r2SCAN+rVV10 run on SiMe3(NEt2) adsorbed on hydroxylated monoclinic HfO2(-111), with 2.3 terminal OH and 2.3 bridging OH per nm², associative (non-dissociative) adsorption at 0.76 nm⁻² finished: shortest H-Hf bond length between adsorbate and surface = 2.56 Å, shortest donor-H-to-acceptor distance in O-H···N hydrogen bonds from the surface = 1.95 Å, largest change in Si-N bond length on adsorption = 0.025 Å, largest change in C-H bond length on adsorption = 0.015 Å, largest change in Si-C bond length on adsorption = -0.013 Å